Computed values

[optB88-vdW//rev-vdW-DF2] loss of one H atom from adsorbed H2O to the Rh(111) surface, leaving OH* and H* (remark: not checked against measurements): ΔrE for separately adsorbed species = 0.01 eV
[HSE06-D3//r²SCAN+rVV10] MgCp2 adsorbed on α-quartz SiO2(0001) with 9.7 geminal silanols per nm², adsorbed as the whole molecule, 0.70 per square nanometre (remark: the same calculation in r2SCAN+rVV10 missed its lab check): energy of adsorption, negative when adsorption is favorable = -0.48 eV